MgRuNiAl(1 1 0) [F-43m, No. 216], film thickness 12.6 Å by DFT (r2SCAN) -> γ_surf 2.01 J/m²